Simulation summary

DFT (PBEsol) gives Li2PtAu (P4/mmm, no. 123) a ρ of 12.19 g/cm3 and a DOS(EF) of 0.29 per eV per atom.
r2SCAN+rVV10 gives Na5LiB2P4 (P-1) a ρ of 1.73 g/cm3, an energy relative to competing phases of 58 meV per atom and a cohesive energy per atom of 3.30 eV/atom.
DFT (PBEsol) gives HfZrS (P-6m2, no. 187) a ρ of 8.66 g/cm3 and a DOS(EF) of 0.38 per eV per atom.
r2SCAN+rVV10 predicts that Cs3Tl3As2 (R-3m, no. 166) has a ρ of 6.56 g/cm3, an energy relative to competing phases of 220 meV per atom, a cohesive energy per atom of 2.11 eV/atom and a DOS(EF) of 0.70 per eV per atom.
r2SCAN meta-GGA gives Pd3Sb (Cmcm) a ρ of 11.13 g/cm3 and a DOS(EF) of 0.52 per eV per atom.
r2SCAN meta-GGA gives Cs3GaWO6 (P1, no. 1) a ρ of 4.66 g/cm3, an energy relative to competing phases of 50 meV per atom and a cohesive energy per atom of 4.91 eV/atom.
r2SCAN+rVV10 gives RaSnS2 (P-1) a ρ of 5.66 g/cm3 and a cohesive energy per atom of 4.27 eV/atom.
r2SCAN meta-GGA predicts that BiTh2O2 (I4/mmm, no. 139) has a ρ of 11.06 g/cm3, an energy relative to competing phases of -17 meV per atom, a cohesive energy per atom of 6.80 eV/atom and a DOS(EF) of 0.02 per eV per atom.
r2SCAN meta-GGA predicts that Cs2NaTa(O2)4 (I-42m, no. 121) has a ρ of 4.87 g/cm3, an energy relative to competing phases of 201 meV per atom and a cohesive energy per atom of 4.24 eV/atom.
r2SCAN meta-GGA gives BaGe5 (Imma, no. 74) a ρ of 5.82 g/cm3, an energy relative to competing phases of 123 meV per atom, a cohesive energy per atom of 3.76 eV/atom and a DOS(EF) of 0.21 per eV per atom.
r2SCAN+rVV10 predicts that RbPb2Br5 (I4/mcm) has a ρ of 5.88 g/cm3, an energy relative to competing phases of -22 meV per atom and a cohesive energy per atom of 3.13 eV/atom.
r2SCAN meta-GGA gives Ca2GaSiC6 (P3m1) a ρ of 2.97 g/cm3, a cohesive energy per atom of 5.97 eV/atom and a DOS(EF) of 0.212 per eV per atom.